- Bi2TaSbO8 (Immm): r2SCAN meta-GGA (remark: doubtful: it includes the strain energy of another functional's geometry) formation energy from the elements -1.83 eV/atom
- chalcopyrite SnCdAs<sub>2</sub> (I-42d, No. 122), (110) facet, 6.5 Å thick: DFT (PBEsol) electron affinity 4.75 eV [experimental value: SnCdAs2 (I-42d): electron affinity 4.9 eV]
- beta-NaFeO2-type ZnGeN<sub>2</sub>, (100) facet, 10.9 Å thick: HSE06@PBE ionization potential (IP) 6.49 eV
- IrCoW<sub>6</sub> (Pm-3, No. 200): PET-OMat-S (machine-learned potential) mean atomic volume 15.4 A^3/atom
- Pt<sub>3</sub>Ti<sub>3</sub>Ge<sub>2</sub>Si (P3m1, No. 156): DFT (PBE) mean atomic volume 17.6 A^3/atom
- InZnScO<sub>4</sub> (R3m, No. 160), Al substitutional on Zn (AlZn), 1 of 4 replaced: HSE06 hybrid DFT calculated widest band gap in the vicinity of the Fermi level 3.330 eV, calculated highest occupied to lowest unoccupied eigenvalue gap 0.000 eV
- Si<sub>3</sub>As<sub>4</sub> (P-43m, No. 215): DFT (PBE) unit-cell edge length a 5.369 Å, D<sub>calc</sub> 4.120 g cm⁻³, mean NN distance 2.427 Å, average distance between Si and its 4 nearest neighbours 2.427 Å
- MgLi<sub>5</sub> (P-62m, No. 189): DFT (PBEsol) mean atomic volume 20.2 A^3/atom